DFT results

formula	method	remark	result
GaSnO$_x$ glass (Ga:Sn = 87:13)	r²SCAN+rVV10	a learned potential made the glass	mean Born charge (Ga) 2.99 e; mean Born charge (O) -1.99 e; mean Born charge (Sn) 4.02 e
amorphous Hf85Zr9Sc6 oxynitride with 50% N	r²SCAN+rVV10	a learned potential made the glass	mean Born charge (Hf) 4.87 e; mean Born charge (N) -3.37 e; mean Born charge (O) -2.77 e; mean Born charge (Sc) 3.95 e; mean Born charge (Zr) 4.98 e
silicon oxynitride glass (SiO$_{1.333}$N$_{0.444}$)	r²SCAN+rVV10	a learned potential made the glass; the cells have voids	mean Born charge (N) -2.01 e; mean Born charge (O) -1.70 e; mean Born charge (Si) 3.15 e
Hf$_{0.61}$Nb$_{0.34}$Si$_{0.05}$O$_x$ glass	r²SCAN+rVV10	a learned potential made the glass	mean Born charge (Hf) 5.12 e; mean Born charge (Nb) 5.82 e; mean Born charge (O) -2.44 e; mean Born charge (Si) 3.66 e
amorphous Si43N31H26 at 2.495 g/cm³	r²SCAN+rVV10	a learned potential made the glass	mean Born charge (H) -0.46 e; mean Born charge (N) -2.78 e; mean Born charge (Si) 2.26 e
amorphous Si65Al18B17 oxynitride with 64% N	r²SCAN+rVV10	a learned potential made the glass	mean Born charge (Al) 2.83 e; mean Born charge (B) 2.10 e; mean Born charge (N) -2.29 e; mean Born charge (O) -1.94 e; mean Born charge (Si) 3.26 e
lanthanum zirconium oxynitride glass (La$_{0.5}$Zr$_{0.5}$O$_{1.065}$N$_{0.457}$)	r²SCAN+rVV10	a learned potential made the glass	mean Born charge (La) 4.19 e; mean Born charge (N) -3.30 e; mean Born charge (O) -2.73 e; mean Born charge (Zr) 4.63 e
Si$_{0.58}$Al$_{0.32}$B$_{0.1}$O$_x$ glass	r²SCAN+rVV10	a learned potential made the glass	mean Born charge (Al) 2.70 e; mean Born charge (B) 2.11 e; mean Born charge (O) -1.63 e; mean Born charge (Si) 3.18 e
amorphous Hf59Ge22Ta19 oxide	r²SCAN+rVV10	a learned potential made the glass	mean Born charge (Ge) 3.85 e; mean Born charge (Hf) 5.03 e; mean Born charge (O) -2.34 e; mean Born charge (Ta) 5.68 e
tin gallium indium oxide glass (Ga/(Sn+Ga+In) = 0.35, In/(Sn+Ga+In) = 0.07)	r²SCAN+rVV10	a learned potential made the glass	mean Born charge (Ga) 3.06 e; mean Born charge (In) 3.36 e; mean Born charge (O) -2.04 e; mean Born charge (Sn) 4.06 e
amorphous Si80Zr20 oxide	r²SCAN+rVV10	a learned potential made the glass; the cells have voids	mean Born charge (O) -1.77 e; mean Born charge (Si) 3.36 e; mean Born charge (Zr) 4.25 e
Hf$_{0.71}$Ta$_{0.29}$O$_x$ glass	r²SCAN+rVV10	a learned potential made the glass	mean Born charge (Hf) 5.13 e; mean Born charge (O) -2.50 e; mean Born charge (Ta) 5.88 e
aluminum silicon boron oxynitride glass (Al$_{0.53}$Si$_{0.39}$B$_{0.08}$O$_{0.956}$N$_{0.493}$)	r²SCAN+rVV10	a learned potential made the glass	mean Born charge (Al) 2.76 e; mean Born charge (B) 2.04 e; mean Born charge (N) -2.16 e; mean Born charge (O) -1.88 e; mean Born charge (Si) 3.17 e
Si$_{0.59}$Sr$_{0.33}$Ca$_{0.08}$O$_x$ glass	r²SCAN+rVV10	a learned potential made the glass	mean Born charge (Ca) 2.34 e; mean Born charge (O) -1.75 e; mean Born charge (Si) 3.05 e; mean Born charge (Sr) 2.43 e
amorphous Hf89Y11 oxide	r²SCAN+rVV10	a learned potential made the glass	mean Born charge (Hf) 5.01 e; mean Born charge (O) -2.51 e; mean Born charge (Y) 3.96 e
amorphous Ge33Se67	r²SCAN+rVV10	a learned potential made the glass	mean Born charge (Ge) 2.33 e; mean Born charge (Se) -1.15 e